Calculated properties

Calculations on MnPtGa (P-62m) with r2SCAN meta-GGA yield a wavelength at the reflectance minimum of 740 nm and a reflectivity at the dip of 47 %. With r2SCAN meta-GGA, we obtain for Sc$_4$Rh$_2$Ag (R$\bar{3}$m, No. 166) a wavelength at the reflectance minimum of 450 nm and a reflectivity at the dip of 37 %. With r2SCAN meta-GGA, we obtain for Li$_3$Cu$_2$Ge$_2$ (R$\bar{3}$m, No. 166) a wavelength at the reflectance minimum of 510 nm and a reflectivity at the dip of 34 %. Calculations on ordered PdGa$_{0.25}$Al$_{0.75}$ (R$\bar{3}$m, No. 166) with r2SCAN meta-GGA yield a wavelength at the reflectance minimum of 510 nm and a reflectivity at the dip of 26 %. With r2SCAN meta-GGA, we obtain for Zr$_4$TiSiSb$_2$ (I4/mcm, No. 140) a wavelength at the reflectance minimum of 440 nm and a reflectivity at the dip of 39 %. With r2SCAN meta-GGA, we obtain for La2Zn (C2/m) a wavelength at the reflectance minimum of 660 nm and a reflectivity at the dip of 69 %. Calculations on Y$_3$MgZn$_2$ (P4/mmm, No. 123) with r2SCAN meta-GGA yield a wavelength at the reflectance minimum of 420 nm and a reflectivity at the dip of 47 %. Calculations on La$_2$Pt$_4$AuGa$_3$ (P$\bar{4}$m2, No. 115) with r2SCAN meta-GGA yield a wavelength at the reflectance minimum of 430 nm and a reflectivity at the dip of 42 %. With r2SCAN+rVV10, we obtain for CsLuAgTe3 (Cmcm) a wavelength at the reflectance minimum of 660 nm and a reflectivity at the dip of 9 %. Calculations on Sr$_2$CaPd$_4$Bi$_3$ (P$\bar{4}$m2, No. 115) with r2SCAN+rVV10 yield a wavelength at the reflectance minimum of 520 nm and a reflectivity at the dip of 38 %. Calculations on Li$_{13}$Sn$_5$ (P$\bar{3}$m1, No. 164) with r2SCAN meta-GGA yield a wavelength at the reflectance minimum of 540 nm and a reflectivity at the dip of 32 %. Calculations on MgAg$_2$Au$_8$ (C2/m, No. 12) with r2SCAN meta-GGA yield a wavelength at the reflectance minimum of 420 nm and a reflectivity at the dip of 39 %. Calculations on Ti$_2$RuPt (Cmcm, No. 63) with r2SCAN meta-GGA yield a wavelength at the reflectance minimum of 510 nm and a reflectivity at the dip of 52 %. With r2SCAN meta-GGA, we obtain for Ca$_2$Ni$_3$PdAs$_4$ (P$\bar{4}$m2, No. 115) a wavelength at the reflectance minimum of 440 nm and a reflectivity at the dip of 29 %. Calculations on La$_2$BC$_2$ (I4/mmm, No. 139) with r2SCAN meta-GGA yield a wavelength at the reflectance minimum of 560 nm and a reflectivity at the dip of 18 %. Calculations on Fe5Ga2Al (I4/mmm) with r2SCAN meta-GGA yield a wavelength at the reflectance minimum of 630 nm and a reflectivity at the dip of 47 %.